Computed values

With r²SCAN+rVV10, we obtain for a film of nickel carbide (10-14) on neptunium (001) a work of separation per unit area of 4.37 J m⁻², a shortest interfacial contact distance of 2.34 Å and a contact potential difference Φ(Ni3C) − Φ(Np) of 1.08 eV.
Calculations on a film of indium fluoride (01-12) on Mg3Nb6O11 (0001) with r²SCAN+rVV10 yield a work of separation per unit area of 2.13 J m⁻², a shortest interfacial contact distance of 1.93 Å and an interface dipole potential step ΔV of 2.58 eV.
Calculations on a film of tantalum nitride (10-10) [P-6m2] on SiGe (110) with r²SCAN+rVV10 (remark: this method failed a lab check: work of separation) yield a work of separation per unit area of 1.13 J m⁻².
Calculations on a film of zirconium nitride (100) on gallium phosphide (110) with r²SCAN+rVV10 (remark: this method failed a lab check: work of separation) yield a work of separation per unit area of 1.37 J m⁻².
Calculations on a film of lanthanum monosulfide (100) on arsenic trisulfide (010) with r²SCAN+rVV10 (remark: this method failed a lab check: work of separation) yield a work of separation per unit area of 1.46 J m⁻².
With r²SCAN+rVV10, we obtain for a film of FeCo (110) on NaMgAs (101) (remark: this method failed a lab check: work of separation) a work of separation per unit area of 1.29 J m⁻².
With r²SCAN+rVV10, we obtain for Os(0001) on ZrO2(001) (baddeleyite structure) (remark: this method failed a lab check: a work of adhesion's change between two substrates) an interface separation energy of 1.54 J m⁻², an interfacial work of adhesion (bounded above by 2γ of the metal) of 1.54 J m⁻² and a contact angle (CA) of 125 deg.
Calculations on F-43m ErAuSn(100) on Fm-3m RbBr(100) with r²SCAN+rVV10 yield a work of separation per unit area of 0.62 J m⁻², a shortest interfacial contact distance of 3.13 Å and an interface dipole potential step ΔV of 2.44 eV.
With r²SCAN+rVV10, we obtain for P-62m TaN(10-11) on Im-3m W(110) a work of separation per unit area of 4.21 J m⁻², a shortest interfacial contact distance of 1.95 Å and a contact potential difference Φ(TaN) − Φ(W) of -0.93 eV.
With r²SCAN+rVV10, we obtain for bilayer CrCuP2S6 a separation energy per unit area of 0.281 J m⁻², a shear stiffness Ks of 14.0 GPa/nm and a vertical separation Δz from the lower layer's top atom to the upper layer's bottom atom of 3.117 Å.
With r²SCAN+rVV10, we obtain for a film of tetragonal hafnium oxide (001) on tetragonal barium titanate (100) a work of separation per unit area of 1.60 J m⁻², a shortest interfacial contact distance of 1.92 Å and an interface dipole potential step ΔV of 0.72 eV.
Calculations on a film of HgCdO2 (11-1) on K3OI (110) with r²SCAN+rVV10 yield a work of separation per unit area of 0.44 J m⁻², a shortest interfacial contact distance of 2.64 Å and an interface dipole potential step ΔV of 2.76 eV.
Calculations on yttrium oxyfluoride (0001) with a molybdenum (110) overlayer with r²SCAN+rVV10 (remark: this method failed a lab check: a work of adhesion's change between two substrates) yield an interface separation energy of 0.62 J m⁻², an interfacial work of adhesion (bounded above by 2γ of the metal) of 0.62 J m⁻² and a contact angle (CA) of 145 deg.
Calculations on a film of beryllium oxide (11-20) on calcium bromide (110) with r²SCAN+rVV10 yield a work of separation per unit area of 0.25 J m⁻², a shortest interfacial contact distance of 2.44 Å and an interface dipole potential step ΔV of 0.00 eV.
Calculations on a film of thallium (0001) on zinc gallate (111) with r²SCAN+rVV10 (remark: this method failed a lab check: work of separation) yield a work of separation per unit area of 1.70 J m⁻².
Calculations on a film of CdZnTe2 (100) [zincblende (110)] on beryllium oxide (10-10) with r²SCAN+rVV10 yield a work of separation per unit area of 0.50 J m⁻², a shortest interfacial contact distance of 2.41 Å and an interface dipole potential step ΔV of 0.29 eV.